According to RPBE//rev-vdW-DF2, N2O on CH2CHCHCH2/Mo(110) at a precoverage of 1.8 CH2CHCHCH2/nm² (lateral cell area: 1.12 nm²) (remark: the same calculation in rev-vdW-DF2 missed its lab check on clean surfaces; the layer rearranges into a higher form than its reference, and a lower one may exist; an adsorbed state may be short-lived; it may split as it lands; the layer has a lower arrangement that the search missed) has an Ead (negative = bound) of -1.78 eV.